First-principles data

Formula & System & Functional & Remark & Result \\
\hline
β-Si3N4(0001) with 6.0 OH and 6.0 NH per nm², carrying the product of O-H* + Ru(dmpd)2 → O-Ru(dmpd)* + Hdmpd & reaction Ru(dmpd)* + H2 → RuH* + Hdmpd, 1.50 nm² cell & r²SCAN+rVV10 & the precursor's own reaction is doubtful; the slab has a lower form & bond distance of the new Ru-H bond in the final state 1.56 Å \\
(2×1)-reconstructed Si(100) with each dimer capped by one NH$_{2}$ and one H (NH$_{2}$ groups all on the same side of the row) & (cyclopentadienyl)tris(dimethylamido)hafnium adsorbed, slab cell with a surface area of 1.18 nm² & r²SCAN+rVV10 & not checked against measurements & molecular ΔE$_{ads}$ (negative for binding) -0.77 eV \\
TiN(100) (clean surface) & reaction Mo(CO)6 → Mo(CO)5* + CO* at a full inhibitor layer of butanal (bound by butanal → C4H7O* + ½ H2; 5.6 per nm²), less one molecule per cell,, slab cell with a surface area of 1.78 nm² & r²SCAN+rVV10 & other bonds change too; the inhibitors move aside, over an unknown barrier & Bader charge of the reacting Ti atom at the transition state 1.89 e; Bader charge of the reacting Mo atom at the transition state 1.38 e; Bader charge of the reacting C atom at the transition state 1.19 e \\
amorphous HfO$_{2}$ with 6.7 OH/nm² & reaction Hf(NMe2)4 → HfC8H24N4(H)* (in which the surface's O-H bond parts, with what it took from the surface in brackets; Hf(NMe2)4 = tetrakis(dimethylamido)hafnium) at a full inhibitor layer of butyl(dimethylamino)dimethylsilane (bound by SiMe2(nBu)(NMe2) + H* → SiC6H15* + C2H7N; 2.5 per nm²), 1.19 nm² periodic slab, gas held at 10 Pa & transition-state theory on rev-vdW-DF2//r²SCAN+rVV10 & not checked against measurements; a product has no bond to the surface, and might desorb; one patch of a glass that a learned potential made; the product can fall back, so it assumes a further step that takes 1 s; with estimated vibrations & log10 of the site-normalised net rate (s⁻¹) at 150 °C, parallel reactions not considered -23.0; log10 of the site-normalised net rate (s⁻¹) at 250 °C, parallel reactions not considered -22.6; log10 of the site-normalised net rate (s⁻¹) at 350 °C, parallel reactions not considered -22.3 \\